DFT results

[r2SCAN+rVV10] CaCd₇Al₄As₄S₈ (space group R3m): energy above competing phases = 40 meV/atom
[r²SCAN] BaCoGaN2 (space group C2/c): net moment = 0.00 μB/atom
[r²SCAN] Ni₂Pd₂Au (space group I4/mmm): bulk modulus = 183 GPa
[GGA-PBEsol] HfTi₂Cr₃Ge₃ (space group Amm2), (131) surface plane: surface energy = 2.13 J/m2
[r²SCAN] Au₂TaF₃ (space group C2/m): density = 10.48 g/cm³, energy above competing phases = 138 meV/atom, cohesive energy = 4.87 eV/atom, states at Fermi level = 0.35 per eV per atom
[r2SCAN+rVV10] Zr₂OSe₃ (space group Pnma): density = 5.87 g/cm³, energy above competing phases = 75 meV/atom, cohesive energy = 5.87 eV/atom
[r²SCAN] MnAuSi2 (space group Pmma): volume = 18.3 Å³/atom
[r²SCAN] strontium molybdenum trioxide (space group P6₃/mmc): density = 5.99 g/cm³, cohesive energy = 5.79 eV/atom, states at Fermi level = 0.254 per eV per atom; vs lab value: SrMoO3 (perovskite, Pm-3m): density 6.12 g/cm³ (from unit-cell volume)
[r²SCAN] HfSi₂N₄ (space group Cc): density = 5.63 g/cm³, energy above competing phases = 121 meV/atom, cohesive energy = 6.34 eV/atom
[r2SCAN+rVV10] LaBiHfO₅ (space group P4̄), no spin: density = 8.50 g/cm³, cohesive energy = 6.54 eV/atom
[r2SCAN+U+rVV10] BiCuNi₂O₆ (space group R3̄): largest atomic moment = 1.63 μB, magnetisation = 0.00 T, lead of parallel spins over the best other order = -99 meV per magnetic atom
[r²SCAN] BaHfAl (space group Pnma): energy of formation = 0.15 eV/atom
[r²SCAN] TiMnSi₂ (space group Pbam): density = 5.01 g/cm³, energy above competing phases = -16 meV/atom, cohesive energy = 4.89 eV/atom, states at Fermi level = 0.31 per eV per atom
[r²SCAN] CaCrAs (space group P4/nmm): net moment = 0.00 μB/atom
[r2SCAN+rVV10] Y₄O₅ (space group C2): density = 4.81 g/cm³, energy above competing phases = 61 meV/atom, cohesive energy = 7.08 eV/atom
[r²SCAN] Ru₂Si (space group Pnma): energy of formation = -0.40 eV/atom